| compound | case | method | remark | result |
|---|---|---|---|---|
| β-Si3N4(0001) (θ_F = 6.0 nm⁻², θ_NH = 6.0 nm⁻²) | etch step (*N)2SiF2 + Cl(g) → (*N)SiClF2 + *N• (Cl• breaking the Si-N back bond, from the Si side; once the site has reacted with 1 HF; the site also has a dative bond to *NH2), 1.50 nm² cell | RPBE//r2SCAN+rVV10 | r2SCAN+rVV10 missed its lab check on barriers; any barrier to the etchant's arrival is left out; semilocal DFT tends to lower or remove radicals' barriers; the saddle covers only a later part of the step; the saddle may be that of another motion; without the halogen atom's spin-orbit coupling | TS energy relative to separated reactants -0.06 eV |
| amorphous Si-O-C network in which 9% of the atoms are C and none are H (model stoichiometry Si42C10O64) | reaction Si-C + HBr → Si-Br + H-C of one molecule with one Si-C bond, at one 1.85 Å bond picked as typical, with the attacked Si bonded to 3 O and 1 C, and the leaving C to 4 Si at angles of 106°, 114° and 122° to the bond | r2SCAN+rVV10 | barely checked against measurements; the glass is a bond-switching model; probably about 0.2 eV too low, to judge by coupled cluster on molecules; the highest of 3 saddles; a higher saddle may lie on the way; the search may have missed a lower form | TS energy (relative to the isolated molecule and bare glass) 2.53 eV; barrier to reaction from the molecule's energetically most favourable state beside the bond 2.98 eV |
| non-crystalline AlN | reaction Al-N + H2S → Al-SH + H-N of one molecule with one Al-N bond, at one 1.84 Å bond picked for a low transition state, with the attacked Al bonded to 4 N, and the leaving N to 4 Al at angles of 87°, 119° and 125° to the bond | r2SCAN+rVV10 | barely checked against measurements; a learned potential made the glass; other bonds change too; probably about 0.2 eV too low, to judge by coupled cluster on molecules; the search is unsure in glasses with a metal; the attacked bond doesn't fully break | TS energy (relative to the isolated molecule and bare glass) 1.95 eV; barrier to reaction from the molecule's energetically most favourable state beside the bond 0.67 eV |
| Si46N32C26H28 model of a-SiCN:H at 21 at% H | reaction Si-H + HBr → Si-Br + H2 of one molecule with one Si-H bond, mean over 3 typical bonds | rev-vdW-DF2 on r2SCAN+rVV10 geometries | barely checked against measurements; the glass is a bond-switching model; this glass's gap and easiest reactions may be those of defects; probably about 0.2 eV too low, to judge by coupled cluster on molecules; many such bonds gave no path | TS energy (relative to the isolated molecule and bare glass) 1.18 eV; barrier to reaction from the molecule's energetically most favourable state beside the bond 0.60 eV |
| clean (10-10) surface of GaN | reaction NH3(g) → NH2* + H* (dissociative adsorption; NH2 goes to the B atom and H to the N atom) at two bonded surface atoms (bare B and bare N), 1.32 nm² cell | ωB97M-V//r2SCAN+rVV10 | r2SCAN+rVV10 missed its lab check on barriers; a higher saddle may lie on the way | transition state energy with respect to the isolated reactants 0.17 eV; reverse barrier 1.40 eV |
| non-crystalline Hf2Si2O5N2 | reaction Hf-O + HCl → Hf-Cl + H-O of one molecule with one Hf-O bond, at one 2.02 Å bond picked for a low transition state, with the attacked Hf bonded to 3 O and 2 N, and the leaving O to 1 Si and 1 Hf at an angle of 104° to the bond | rev-vdW-DF2 on r2SCAN+rVV10 geometries | barely checked against measurements; a learned potential made the glass; probably about 0.2 eV too low, to judge by coupled cluster on molecules; the search is unsure in glasses with a metal; the attacked bond doesn't fully break | TS energy (relative to the isolated molecule and bare glass) 0.36 eV; barrier to reaction from the molecule's energetically most favourable state beside the bond 0.08 eV |
| amorphous ZrO2 | reaction Zr-O + H2S → Zr-SH + H-O of one molecule with one Zr-O bond, lowest found in a search over such bonds | r2SCAN+rVV10 | barely checked against measurements; a learned potential made the glass; probably about 0.2 eV too low, to judge by coupled cluster on molecules; the search is unsure in glasses with a metal; the molecule may have easier ways to react; the attacked bond doesn't fully break | TS energy (relative to the isolated molecule and bare glass) 1.00 eV |
| InN (0001) surface, 2×2, In adatoms, otherwise adsorbate-free | reaction CH4(g) → CH3* + H* (dissociative adsorption; CH3 goes to the In rest atom and H to the In adatom) at an adatom and the nearest rest atom (bare In and bare In), 1.30 nm² cell | r2SCAN+rVV10 | this method missed its lab check on barriers; the path was followed in a higher electronic state | transition state energy with respect to the isolated reactants 1.43 eV |
| amorphous Zr2Al2O7 | reaction Al-O + H2 → Al-H + H-O of one molecule with one Al-O bond, mean over 3 typical bonds | rev-vdW-DF2 on r2SCAN+rVV10 geometries | barely checked against measurements; a learned potential made the glass; probably about 0.2 eV too low, to judge by coupled cluster on molecules; the search is unsure in glasses with a metal; many such bonds gave no path; at some sites the attacked bond doesn't fully break; at some sites a higher saddle may lie on the way | TS energy (relative to the isolated molecule and bare glass) 2.17 eV |
| phosphosilicate glass with one P to eight Si (modelled as Si32P4O74) | reaction Si-O + H2S → Si-SH + H-O of one molecule with one Si-O bond, mean over 3 typical bonds | r2SCAN+rVV10 | barely checked against measurements; the glass is a bond-switching model; probably about 0.2 eV too low, to judge by coupled cluster on molecules | TS energy (relative to the isolated molecule and bare glass) 2.31 eV; barrier to reaction from the molecule's energetically most favourable state beside the bond 2.00 eV |
| amorphous sp² network of BN | reaction B-N + H2S → B-SH + H-N of one molecule with one B-N bond, at one 1.41 Å bond picked for a low transition state, with the attacked B bonded to 3 N, and the leaving N to 3 B at angles of 112° and 123° to the bond | r2SCAN+rVV10 | barely checked against measurements; the glass is a bond-switching model; other bonds change too; probably about 0.2 eV too low, to judge by coupled cluster on molecules; the highest of 2 saddles; the attacked bond doesn't fully break | TS energy (relative to the isolated molecule and bare glass) 0.24 eV; barrier to reaction from the molecule's energetically most favourable state beside the bond 0.75 eV |
| organosilicate glass (SiCOH) with CH2 as a quarter of its bridges (modelled as Si32C16O48H32) | reaction Si-O + H2S → Si-SH + H-O of one molecule with one Si-O bond, at one 1.62 Å bond picked as typical, with the attacked Si bonded to 4 O, and the leaving O to 2 Si at an angle of 136° to the bond | PBE0-D3(BJ) on r2SCAN+rVV10 geometries | barely checked against measurements; the glass is a bond-switching model; probably about 0.2 eV too low, to judge by coupled cluster on molecules; leaves out any barrier to the bond's final parting | TS energy (relative to the isolated molecule and bare glass) 2.18 eV; barrier to reaction from the molecule's energetically most favourable state beside the bond 1.86 eV |
| amorphous As2Se3 | reaction Se-Se + H2 → Se-H + H-Se of one molecule with one Se-Se bond, at one 2.37 Å bond picked as typical, with the attacked Se bonded to 1 Se and 1 As, and the leaving Se to 1 Se and 1 As at an angle of 101° to the bond | r2SCAN+rVV10 | barely checked against measurements; a learned potential made the glass; other bonds change too; probably about 0.2 eV too low, to judge by coupled cluster on molecules | TS energy (relative to the isolated molecule and bare glass) 1.85 eV; barrier to reaction from the molecule's energetically most favourable state beside the bond 1.78 eV |
| non-crystalline In2O3 | reaction In-O + NH3 → In-NH2 + H-O of one molecule with one In-O bond, at one 2.21 Å bond picked for a low transition state, with the attacked In bonded to 5 O, and the leaving O to 4 In at angles of 86°, 94° and 146° to the bond | rev-vdW-DF2 on r2SCAN+rVV10 geometries | barely checked against measurements; a learned potential made the glass; other bonds change too; probably about 0.2 eV too low, to judge by coupled cluster on molecules; the search is unsure in glasses with a metal; counted from a lower form of the glass | TS energy (relative to the isolated molecule and bare glass) 1.11 eV |
| silicon-rich hydrogenated amorphous silicon nitride (SiN:H) with 13% H (modelled as Si52N56H16) | reaction Si-H + H2 → Si-H + H2 of one molecule with one Si-H bond, mean over 3 typical bonds | r2SCAN on r2SCAN+rVV10 geometries | barely checked against measurements; the glass is a bond-switching model; probably about 0.2 eV too low, to judge by coupled cluster on molecules | TS energy (relative to the isolated molecule and bare glass) 2.65 eV; barrier to reaction from the molecule's energetically most favourable state beside the bond 2.41 eV |
| amorphous Si4O5N2 | reaction Si-N + HCl → Si-Cl + H-N of one molecule with one Si-N bond, lowest found in a search over such bonds | rev-vdW-DF2 on r2SCAN+rVV10 geometries | barely checked against measurements; a learned potential made the glass; probably about 0.2 eV too low, to judge by coupled cluster on molecules; the attacked bond doesn't fully break | TS energy (relative to the isolated molecule and bare glass) -0.34 eV |
| amorphous ZnSnO3 | reaction Zn-O + H2O → Zn-OH + H-O of one molecule with one Zn-O bond, lowest found in a search over such bonds | r2SCAN+rVV10 | barely checked against measurements; a learned potential made the glass; probably about 0.2 eV too low, to judge by coupled cluster on molecules; the search is unsure in glasses with a metal; includes a lasting rearrangement of the glass | TS energy (relative to the isolated molecule and bare glass) -0.07 eV |
| organosilicate glass (SiCOH) with one methyl group to three Si (modelled as Si30C10O55H30) | reaction Si-O + CH3OH → Si-OCH3 + H-O of one molecule with one Si-O bond, at one 1.62 Å bond picked for a low transition state, with the attacked Si bonded to 4 O, and the leaving O to 2 Si at an angle of 122° to the bond | r2SCAN+rVV10 | barely checked against measurements; the glass is a bond-switching model; probably about 0.2 eV too low, to judge by coupled cluster on molecules; a higher saddle may lie on the way | TS energy (relative to the isolated molecule and bare glass) 0.41 eV; barrier to reaction from the molecule's energetically most favourable state beside the bond 1.00 eV |
| non-crystalline GeSe | reaction Ge-Ge + NH3 → Ge-NH2 + H-Ge of one molecule with one Ge-Ge bond, lowest found in a search over such bonds | r2SCAN on r2SCAN+rVV10 geometries | barely checked against measurements; a learned potential made the glass; probably about 0.2 eV too low, to judge by coupled cluster on molecules | TS energy (relative to the isolated molecule and bare glass) 1.26 eV |
| non-crystalline La2Si2O7 | reaction La-O + H2 → La-H + H-O of one molecule with one La-O bond, lowest found in a search over such bonds | r2SCAN on r2SCAN+rVV10 geometries | barely checked against measurements; a learned potential made the glass; probably about 0.2 eV too low, to judge by coupled cluster on molecules; the search is unsure in glasses with a metal; the attacked bond doesn't fully break | TS energy (relative to the isolated molecule and bare glass) 0.47 eV |
| (2×1) Si(100) with Cl on every dimer atom, one each | etch step Cl(g) → Cl (on its neighbour Si), with none of the surface's bonds parted (the first reaction of Cl• near the C-Si back bond of (*Si)2(*SiCl)CCl; C in place of the reacting Si atom), 1.18 nm² cell | HSE06-D3(BJ)//r2SCAN+rVV10 | this method missed its lab check on barriers; another bond may react more easily; its electronic state is in doubt; semilocal DFT tends to lower or remove radicals' barriers; the etchant has already bound at the start; the saddle may be that of another motion; without the halogen atom's spin-orbit coupling | TS energy relative to separated reactants -1.02 eV |
| hydrogenated amorphous silicon carbide (SiC:H) with 42% H (modelled as Si40C44H60) | reaction Si-H + HBr → Si-Br + H2 of one molecule with one Si-H bond, at one 1.49 Å bond picked for a low product, with the attacked Si bonded to 1 H and 3 C, and the leaving H to 1 Si | r2SCAN on r2SCAN+rVV10 geometries | barely checked against measurements; the glass is a bond-switching model; probably about 0.2 eV too low, to judge by coupled cluster on molecules | TS energy (relative to the isolated molecule and bare glass) 1.05 eV; barrier to reaction from the molecule's energetically most favourable state beside the bond 0.46 eV |
| non-crystalline GeS2 | reaction Ge-S + H2 → Ge-H + H-S of one molecule with one Ge-S bond, at one 2.25 Å bond picked for a low transition state, with the attacked Ge bonded to 4 S, and the leaving S to 2 Ge at an angle of 104° to the bond | rev-vdW-DF2 on r2SCAN+rVV10 geometries | barely checked against measurements; a learned potential made the glass; other bonds change too; probably about 0.2 eV too low, to judge by coupled cluster on molecules; the highest of 2 saddles; includes a lasting rearrangement of the glass; a higher saddle may lie on the way | TS energy (relative to the isolated molecule and bare glass) 0.65 eV |
| SiO2 in a low-density amorphous state | reaction Si-O + HCl → Si-Cl + H-O of one molecule with one Si-O bond, mean over 3 typical bonds | r2SCAN+rVV10 | barely checked against measurements; the glass is a bond-switching model; probably about 0.2 eV too low, to judge by coupled cluster on molecules | TS energy (relative to the isolated molecule and bare glass) 1.68 eV; barrier to reaction from the molecule's energetically most favourable state beside the bond 2.03 eV |